{"formula": "cubic Ir1 Ti3", "sg": "Fm-3m", "xc": "PET-OMAD-S (machine-learned potential)", "remark": "without LO-TO splitting", "highest zone-center phonon frequency [cm-1]": 234}
{"formula": "monoclinic Li2 O3 Ta1", "sg": "C2/m", "xc": "SevenNet-0 (machine-learned potential)", "remark": "without LO-TO splitting", "highest zone-center phonon frequency [cm-1]": 680}
{"formula": "tetragonal Ga1 Ru1 V1", "sg": "I4mm", "xc": "PET-OMat-S (machine-learned potential)", "remark": "without LO-TO splitting", "highest zone-center phonon frequency [cm-1]": 330}
{"formula": "tetragonal Au1 Hf2 Ta1", "sg": "P4/mmm", "xc": "GGA-PBEsol", "remark": "without LO-TO splitting", "highest zone-center phonon frequency [cm-1]": 165}
{"formula": "CaTcF6", "sg": "Fm-3m", "xc": "SevenNet-l3i5 (machine-learned potential)", "remark": "without LO-TO splitting", "highest zone-center phonon frequency [cm-1]": 639}
{"formula": "HfPtS3Se", "sg": "Pm", "xc": "rVV10", "remark": "without LO-TO splitting", "highest zone-center phonon frequency [cm-1]": 356}
{"formula": "GaAl4AsSb4", "sg": "R3m", "xc": "PET-OMat-S (machine-learned potential)", "remark": "without LO-TO splitting", "highest zone-center phonon frequency [cm-1]": 348}
{"formula": "tetragonal Ag1 As1 In2 Se2", "sg": "I-4m2", "xc": "GAM", "remark": "without LO-TO splitting", "highest zone-center phonon frequency [cm-1]": 197}
{"formula": "hexagonal Ge1 Ni3 Si2 Ti3", "sg": "P-62m", "xc": "MACE-MPA-0 (machine-learned potential)", "remark": "without LO-TO splitting", "highest zone-center phonon frequency [cm-1]": 374}
{"formula": "tetragonal Hf2 Mg1 Zr1", "sg": "P4mm", "xc": "PET-OMAD-S (machine-learned potential)", "remark": "without LO-TO splitting", "highest zone-center phonon frequency [cm-1]": 222}
{"formula": "orthorhombic Sn1 V5", "sg": "Cmmm", "xc": "PET-OMAD-S (machine-learned potential)", "remark": "without LO-TO splitting", "highest zone-center phonon frequency [cm-1]": 322}
{"formula": "tetragonal P2 Rh1 Ru1 Sr1", "sg": "I-4m2", "xc": "GGA-PBEsol", "remark": "without LO-TO splitting", "highest zone-center phonon frequency [cm-1]": 399}
{"formula": "tetragonal Co1 Pd1 Pt1 V1", "sg": "I-4m2", "xc": "GGA-PBEsol", "remark": "doubtful; without LO-TO splitting", "highest zone-center phonon frequency [cm-1]": 223}
{"formula": "tetragonal Cl2 Co2 O4 Sr3", "sg": "I4/mmm", "xc": "MACE-MPA-0 (machine-learned potential)", "remark": "without LO-TO splitting", "highest zone-center phonon frequency [cm-1]": 428}
{"formula": "tetragonal As2 Co1 La1 Ni1", "sg": "I-4m2", "xc": "GGA-PBEsol", "remark": "without LO-TO splitting", "highest zone-center phonon frequency [cm-1]": 252}
{"formula": "BaPt2InSn", "sg": "P21/m", "xc": "GGA-PBEsol", "remark": "without LO-TO splitting", "highest zone-center phonon frequency [cm-1]": 177}
{"formula": "Cd5SSe4", "sg": "I-4", "xc": "GGA-PBEsol", "remark": "without LO-TO splitting", "highest zone-center phonon frequency [cm-1]": 265}
{"formula": "rhombohedral Cd3 S1 Te3 Zn1", "sg": "R3m", "xc": "Stillinger-Weber (force field)", "remark": "without LO-TO splitting", "highest zone-center phonon frequency [cm-1]": 341}
{"formula": "tetragonal Ni3 W1 Zn2", "sg": "P4/mmm", "xc": "GGA-PBEsol", "remark": "without LO-TO splitting", "highest zone-center phonon frequency [cm-1]": 262}
{"formula": "orthorhombic Co1 Ga2", "sg": "Fddd", "xc": "MACE-MPA-0 (machine-learned potential)", "remark": "without LO-TO splitting", "highest zone-center phonon frequency [cm-1]": 275}
{"formula": "tetragonal Co5 Pd1", "sg": "P4/mmm", "xc": "SevenNet-l3i5 (machine-learned potential)", "remark": "without LO-TO splitting", "highest zone-center phonon frequency [cm-1]": 272}
{"formula": "tetragonal Co1 Fe2 Ni1 Pt2", "sg": "P4mm", "xc": "GGA-PBEsol", "remark": "without LO-TO splitting", "highest zone-center phonon frequency [cm-1]": 272}
{"formula": "rhombohedral Pd2 Pt1 Te6", "sg": "R-3", "xc": "PET-MAD-S 1.6 (machine-learned potential)", "remark": "without LO-TO splitting", "highest zone-center phonon frequency [cm-1]": 174}
{"formula": "tetragonal Ge2 Mn2 Zr1", "sg": "I4/mmm", "xc": "PET-OMat-S (machine-learned potential)", "remark": "without LO-TO splitting", "highest zone-center phonon frequency [cm-1]": 307}